Calculated properties

Within CCSD(T)//ωB97X-D3(BJ), the reaction TeH(NiPr2)(g) + e⁻ → Te(NiPr2)⁺(g) + H⁻(g) + e⁻ (remark: not checked against measurements; a ground state's spin is unsure) is found to have an Eth (thermochemical, 0 K) of 8.79 eV.
the gas-phase dissociative ionization e⁻ + InMe2(iPr-amd) → InMe(iPr-amd)⁺ + CH3 + 2 e⁻ (iPr-amd: N,N'-diisopropylacetamidinato) was studied in r2SCAN-D4//ωB97X-D3(BJ) (remark: not checked against measurements), where its Eth (thermochemical, 0 K) equals 7.88 eV.
the gas-phase ion-pair formation e⁻ + SiCl2(SMe) → SiCl2⁻ + SMe⁺ (rearranged) + e⁻ was studied in ωB97M-V//ωB97X-D3(BJ) (remark: not checked against measurements), where its Eth (thermochemical, 0 K) equals 8.54 eV.
the gas-phase dissociative ionization e⁻ + ZnH(NMe2) → ZnH + NMe2⁺ (rearranged) + 2 e⁻ was studied in r2SCAN-D4//ωB97X-D3(BJ) (remark: not checked against measurements), where its Eth (thermochemical, 0 K) equals 8.74 eV.